crystal & space group & system & theory & vacuum work function [eV] \\
\hline
CHfSiZr & - & (110) thin film, thickness: approx. 12 Å, indexing: ordered cell, substitution: Ge for outermost Si & DFT-PBEsol & 4.65 \\
tetragonal AlAu$_2$BaGa & No. 129 & (100)-oriented surface, slab thickness = 4.6 Å & r2SCAN+SOC & 3.27 \\
InNiPdY & - & (110) thin film, ~9 Å thick, outermost In replaced by Tl & DFT-PBEsol & 3.52 \\
hexagonal La$_3$Mg$_3$PdPt$_2$ & No. 189 & (10$\bar{1}$0)-oriented surface, slab thickness = 19.8 Å & DFT-r2SCAN & 2.67 \\